- Bi2ClInS4 (space group C2/m), (010) slab, 5.8 Å slab: HSE06 calculated direct band gap 2.250 eV
- FeSSe (space group P21/c), (010) slab, 5.5 Å slab: HSE06 calculated direct band gap 2.263 eV